First-principles data

We ran r²SCAN+U on orthorhombic VP₄O₁₂ [Pbcn, orthorhombic] and found that its effective electron mass in the c direction is 5.5 m₀.
When triclinic C₃₂H₃₀N₄O₁₀ [P1̄, triclinic] is calculated with r²SCAN+rVV10, the electron mass 8° off the [11̄0] direction is 1.9 m₀ and the electron mass 6° off the [110] direction is 9.1 m₀.
We ran r²SCAN+rVV10 on monoclinic Tl₂PbGeCl₆ [C2/m, monoclinic] and found that its electron effective mass along a direction 2° from [001] is 0.30 m₀, its electron effective mass along the b axis is 0.36 m₀ and its me* (2° from a*) is 1.4 m₀.
We ran r²SCAN+rVV10 on orthorhombic Rb₂SrCuCl₅ [Cmc2₁, orthorhombic] and found that its electron m* (∥ a) is 0.34 m₀, its effective electron mass in the c direction is 0.50 m₀ and its electron effective mass along the b axis is 0.59 m₀.
We ran r²SCAN+U on monoclinic Zn₂CrSbO₆ [P2₁/m, monoclinic] and found that its electron mass 9° off the [101] direction is 0.32 m₀, its electron mass 10° off the [101̄] direction is 0.36 m₀ and its electron effective mass along the b axis is 0.42 m₀.
When CsK2IrO4 [I4/mmm] is calculated with DFT (r2SCAN), the ab-plane effective electron mass is 1.3 m₀ and the effective electron mass in the c direction is 8.8 m₀.
When CsCdMoF6 [Imma] is calculated with r²SCAN+U, the electron m* (∥ a) is 0.55 m₀, the effective electron mass in the c direction is 0.60 m₀ and the electron effective mass along the b axis is 0.68 m₀.
We ran DFT (r2SCAN) on monoclinic NaCaGeO₃(OH) [P2₁, monoclinic] and found that its me* along [101] is 0.44 m₀ and its me* perpendicular to that axis is 0.46 m₀.
When orthorhombic antimony selenide is calculated with r²SCAN+rVV10, the electron effective mass along the b axis is 0.16 m₀, the effective electron mass in the c direction is 0.91 m₀ and the electron m* (∥ a) is 6.4 m₀. Experimentally, Sb2Se3 (Pnma) has an electron mass of 2.2 m_e.
When orthorhombic cesium tin iodide [Pnma, orthorhombic] is calculated with r²SCAN+rVV10, the electron effective mass along the b axis is 0.12 m₀, the effective electron mass in the c direction is 0.48 m₀ and the electron m* (∥ a) is 0.55 m₀.
When tetragonal copper(I) vanadate [I4̄2m, tetragonal] is calculated with DFT (r2SCAN), the ab-plane effective electron mass is 0.62 m₀ and the effective electron mass in the c direction is 0.59 m₀.
When C6H7Br2NO [P21/c] is calculated with r²SCAN+rVV10, the electron effective mass along the b axis is 1.5 m₀, the electron effective mass along a direction 3° from [001] is 4.0 m₀ and the me* (3° from a*) is 26 m₀.
When tetragonal PaI₄Cl [I4/m, tetragonal] is calculated with r²SCAN+rVV10, the effective electron mass in the c direction is 3.5 m₀.
We ran DFT (r2SCAN) on triclinic MgHgP₂O₇ [P1̄, triclinic] and found that its conduction-band effective mass at 11° to the b direction is 0.48 m₀, its electron mass 13° off the [11̄1] direction is 0.71 m₀ and its electron mass 23° off the [101̄] direction is 0.79 m₀.
When gamma-sodium borohydride is calculated with DFT (r2SCAN), the electron effective mass along the b axis is 0.58 m₀, the effective electron mass in the c direction is 0.66 m₀ and the electron m* (∥ a) is 1.0 m₀.
We ran DFT (r2SCAN) on orthorhombic EuSbO₂I [Cmcm, orthorhombic] and found that its effective electron mass in the c direction is 0.44 m₀, its electron m* (∥ a) is 0.54 m₀ and its electron effective mass along the b axis is 1.5 m₀.
We ran r²SCAN+rVV10 on BiKrF7 [P21/c] and found that its effective electron mass at 13° to the ab-plane normal is 2.5 m₀, its effective electron mass at 13° to the a direction is 3.2 m₀ and its electron effective mass along the b axis is 5.8 m₀.
We ran r²SCAN+rVV10 on triclinic C₁₈H₁₄F₄N₂O₂ [P1̄, triclinic] and found that its effective electron mass at 29° to the a direction is 5.1 m₀, its me* along [11̄1] is 8.8 m₀ and its electron mass 17° off the [11̄1̄] direction is 27 m₀.
When triclinic AgB₁₂H₁₂ [P1̄, triclinic] is calculated with r²SCAN+rVV10, the effective electron mass at 5° to the a direction is 1.1 m₀ and the conduction-band effective mass 5° off the ac-plane normal is 2.9 m₀.
We ran r²SCAN+U on triclinic Ba₂Fe(HP₂O₇)(P₂O₇) [P1, triclinic] and found that its electron m* (∥ a) is 33 m₀.
When orthorhombic H₅BNCl [Cmc2₁, orthorhombic] is calculated with r²SCAN+rVV10, the electron m* (∥ a) is 0.78 m₀, the effective electron mass in the c direction is 0.94 m₀ and the electron effective mass along the b axis is 2.6 m₀.
When RbAgSeCl6 [P312] is calculated with r²SCAN+rVV10, the ab-plane effective electron mass is 5.3 m₀ and the effective electron mass in the c direction is 2.2 m₀.
We ran r²SCAN+rVV10 on tetragonal Cu₄HfTe₄ [I4̄2m, tetragonal] and found that its ab-plane effective electron mass is 0.94 m₀ and its effective electron mass in the c direction is 0.68 m₀.
We ran r²SCAN+U+rVV10 on monoclinic RbFeRuCl₆ [C2, monoclinic] and found that its me* (13° from a*) is 8.2 m₀, its electron effective mass along the b axis is 8.8 m₀ and its electron effective mass along a direction 13° from [001] is 43 m₀.